## CCCCC(ads) on Ru(101̄5)
optB88-vdW//rev-vdW-DF2 results
remark: the same calculation in rev-vdW-DF2 missed its lab check
reaction energy of formation from gaseous CH₄ and gaseous H₂: 6.93 eV

## am-InGaZnO₄ with a surface OH concentration of 6.9 per nm², C atom (bonded to H and 2 C, and to Ga of the surface) of intact adsorbed InCp, 0.86 nm⁻² coverage
HSE06 ΔSCF on r²SCAN+rVV10 geometries results
remark: not checked against measurements; one small patch, and a learned potential made the glass; the surface is metastable, as it has a lower form; partly dissociated, with a bond stretched by over 18%
core-level C 1s binding-energy shift (relative to C bonded to H, 2 C and In in gaseous InCp): -1.23 eV

## argutite (germania), Cu_Ge, charge -1, spin 1, about D2h symmetry, nucleus: Cu with 6 O at 1.94 to 1.96 Å, part of the defect and with the most spin
hybrid DFT (HSE06) results
remark: not checked against measurements
⁶³Cu NQCC (eQV_zz/h): -12.0 MHz
electric field gradient asymmetry parameter: 0.40

## a-Ga-Zn-O (cation ratio Ga:Zn = 1:1), Zn atom (with a share of the trapped electrons; neighbours O at 2.00, 2.09 and 2.10 Å; nearest metal Zn at 2.50 Å; 4.71 Å from the defect) at interstitial H (charge -1; as a hydroxyl; nearest metals Ga at 2.3 Å, Zn at 2.5 Å, Zn at 2.8 Å, Zn at 2.9 Å and Zn at 3.0 Å)
HSE06 ΔSCF on r²SCAN geometries results
remark: not checked against measurements; a learned potential made the glass; metals trap two of the electrons, and in HSE06 such forms are almost never as stable as charge +1; includes a lasting rearrangement of the glass; without the cell's charged background, about 0.2 eV higher per unit of positive charge
Zn 2p core-level shift (CLS) from the mean Zn binding energy in the pristine film: 0.08 eV

## pristine W(110) compared with an amorphous Si₃N₄ surface carrying 4.3 NH₂ and 4.3 NH groups per nm², initial uptake of tetrakis(ethylmethylamido)hafnium after the inhibitor 3-hexyne (100 Pa; a layer with a one-molecule gap in each cell wherever it stays), P_prec = 10 Pa
transition-state theory on r²SCAN+rVV10 (no better than guessing on published processes) results
remark: this method missed its lab check on sticking probabilities; first steps on ideal surfaces, not a film's selectivity; one patch of a glass that a learned potential made; the slab has a lower form; this approach missed its lab check on selectivity; uptake on W(110) is rough
log10 of the W(110)/Si₃N₄ uptake rate ratio at 150 °C: -6.1
log10 of the W(110)/Si₃N₄ uptake rate ratio at 250 °C: -5.6
log10 of the W(110)/Si₃N₄ uptake rate ratio at 350 °C: -5.0

## polar orthorhombic ZrO₂ (space group Pca2_1) with 6.25% of the cations replaced by La and 6.25% by Ta, zero stress, single Zr₂₈La₂Ta₂O₆₄ SQS cell, homogeneous polarization switching with polar and spacer layers interchanged
r²SCAN+rVV10 results
transition-state volume per cation: 34.61 Å³
calculated E_gap (at the transition state): 4.25 eV

## reaction Rh(C2H4)2(Cp)* → Rh(cyclo[CCHCHCHCH])(C2H4)2* + H* on Si-terminated MnP-type RhSi(011) (axes b < a < c)
harmonic transition-state theory on rev-vdW-DF2 results
remark: this method missed its lab check on barriers
log₁₀ of the forward rate constant k_f (s⁻¹) at 200 °C: 7.6
log₁₀ of the forward rate constant k_f (s⁻¹) at 300 °C: 8.5
log₁₀ of the forward rate constant k_f (s⁻¹) at 400 °C: 9.1
300 °C reverse rate constant per site at unit coverages, log10(k/s⁻¹): -1.4
log10 of the reaction probability per incident gas molecule at 300 °C: -1.7

## elementary step CHCHCO* + * → C₂H₂* + CO* on Rh(211)
harmonic transition-state theory on optB88-vdW//rev-vdW-DF2 results
remark: the same calculation in rev-vdW-DF2 missed its lab check on barriers
log₁₀ of the forward rate constant k_f (s⁻¹) at 200 °C: 8.3
log₁₀ of the forward rate constant k_f (s⁻¹) at 300 °C: 9.2
log₁₀ of the forward rate constant k_f (s⁻¹) at 400 °C: 9.9
300 °C reverse rate constant per site at unit coverages, log10(k/s⁻¹): -0.8

## 3-layer MoSe₂ slab with the stacking sequence AbA BcB AbA, site letters run upward, cations lowercase and anions uppercase, doped between two symmetric gate electrodes, Fermi statistics at 300 K, nuclei fixed
DFT (LDA) results
remark: not checked against measurements
fraction of the added charge held by layer 1 from the bottom with the stack doped to 1×10¹³ electrons per cm²: 0.30
fraction of the added charge held by layer 2 from the bottom with the stack doped to 1×10¹³ electrons per cm²: 0.39
fraction of the added charge held by layer 3 from the bottom with the stack doped to 1×10¹³ electrons per cm²: 0.30
fraction of the added charge held by layer 1 from the bottom with the stack doped to 3×10¹³ electrons per cm²: 0.32
fraction of the added charge held by layer 2 from the bottom with the stack doped to 3×10¹³ electrons per cm²: 0.37
fraction of the added charge held by layer 3 from the bottom with the stack doped to 3×10¹³ electrons per cm²: 0.32

## β-Si3N4(0001) with 6.0 Cl and 6.0 NH per nm², reaction Cl* + aniline → NHPh* + HCl, 1.50 nm² cell, gas at 10 Pa
transition-state theory on optB88-vdW//r²SCAN+rVV10 results
remark: not checked against measurements
Arrhenius activation energy for desorption of the gaseous product at 250 °C: 0.26 eV
base-10 logarithm of the product desorption rate constant in s⁻¹ at 250 °C: 11.9

## TiN(111) with a complete O monolayer at the would-be N positions and 1/3 ML of H bound to O, surface O atom (bonded to 3 Ti; accepting an H bond from N; 0.1 Å below the adsorbate-free surface's top heavy atom) beside reacted SiMe2(NMe2)2 (turned into C6H19N2Si (with H from the slab, with no bond to the surface)), 1.08 nm⁻² coverage
r²SCAN on r²SCAN+rVV10 geometries results
remark: an idealized termination; other products may be lower
Q_Bader of O (ground state): -1.28 e

## amorphous multicomponent oxide with In, Ga and Zn cations in a mole ratio of 10:1:1, O atom (bonded to 5 In; to 4 In without the defect; 3.86 Å from the defect) at interstitial H (charge +1; as a hydroxyl; nearest metals Ga at 2.4 Å, In at 2.6 Å, In at 2.9 Å, In at 3.1 Å and In at 3.3 Å)
DFT (r2SCAN) results
remark: not checked against measurements; a learned potential made the glass; includes a lasting rearrangement of the glass; without the cell's charged background, about 0.2 eV higher per unit of positive charge; with the core hole its sign may differ
initial-state O 1s core-level shift (CLS) from the mean O binding energy in the defect-free film: -0.10 eV
initial-state O 1s core-level shift (CLS) from the same atom's binding energy in the pristine structure: 0.30 eV

## zinc blende gallium arsenide, Cl_As, defects of charge +2 at 1 × 10²⁰ cm⁻³, no scattering by free electrons or holes
HSE06 (partly with r²SCAN force constants) + T-matrix and Boltzmann transport results
remark: the same calculation in r2SCAN missed its lab check on dopants that give free carriers; the defect's scattering is probably a little low; rough, as a distortion around the defect is nearly unstable
phonon thermal conductivity at 200 K: 25.4 W/(m K)
phonon thermal conductivity at 400 K: 15.9 W/(m K)
phonon thermal conductivity at 600 K: 11.7 W/(m K)

## hydrogen interstitial close to the amorphous Al₂O₃/amorphous InGaZn₄O₇ interface, depth of 0.8 Å in amorphous Al₂O₃ from interface 1, 1 O neighbor(s) in charge state +1, 1 Ga neighbor(s) in charge state -1, E_F = E_VBM of a-InGaZn₄O₇, referenced to molecular H₂
DFT (r2SCAN) results
remark: one site in one model; includes a wider rearrangement of the stack; not checked against measurements
formation energy of the -1 charge state: 2.46 eV

## YPt2B (P6222), r2SCAN structure
LAK + Boltzmann transport with a constant relaxation time results
remark: the same calculation in r2SCAN missed its lab check on Hall coefficients for a constant mean free path; the mean Hall coefficient's sign depends on the scattering that is assumed
ordinary Hall coefficient R_0 at 295 K in a weak field parallel to a (negative for electron-like carriers): -33.9 ×10⁻¹⁰ m³/C
R_H (ordinary, B → 0, B ∥ c, T = 295 K, negative if electron-like): -49.1 ×10⁻¹⁰ m³/C
orientationally averaged weak-field ordinary Hall coefficient at 295 K: -39.0 ×10⁻¹⁰ m³/C

## dissociation of SiBr₂Cl* into SiBr₂* and Cl* on Si-terminated hexagonal MoSi₂(101̄1)
rev-vdW-DF2 results
remark: this method missed its lab check; the surface itself rearranges
reaction barrier measured from the adsorbed reactant: 0.32 eV